{"compound": "low-cristobalite SiO2(101) with 4.9 single silanol groups per square nanometre", "system": "reaction O-SiMe3* + O3 → O-SiMe2(OOOMe)* (oxidant's insertion; following O-H* + SiMe3(NMe2) → O-SiMe3* + HNMe2; the grafted Si is bonded to one O of the surface), A = 1.63 nm² per surface cell", "method": "rev-vdW-DF2//r2SCAN+rVV10", "remark": "not checked against measurements; one determinant describes ozone poorly", "transition-state energy relative to the adsorbed state [eV]": 1.03, "TS energy vs. separated reactants [eV]": 0.76, "barrier for the reverse reaction [eV]": 3.59, "effective energy barrier (largest climb from any state to any later state on the path) [eV]": 1.03}
{"compound": "silicon (100) surface in the 2×1 reconstruction with one chlorine atom at each end of every dimer", "system": "etch step (*Si)2(*SiCl)Si• + CH3F(g) → (*Si)2(*SiCl)SiF + CH3(g) (the dangling bond taking F from CH3F), simulation cell of 1.18 nm²", "method": "HSE06-D3(BJ)//r2SCAN+rVV10", "remark": "this method missed its lab check on barriers; its electronic state is in doubt; semilocal DFT tends to lower or remove radicals' barriers", "intrinsic activation barrier (referenced to the adsorbed reactants) [eV]": 0.75, "ETS (relative to separated reactants) [eV]": 0.55, "reverse activation barrier with respect to the adsorbed final state [eV]": 1.39, "overall activation energy (maximum energy rise from any state to any later state, desorption included) [eV]": 0.75}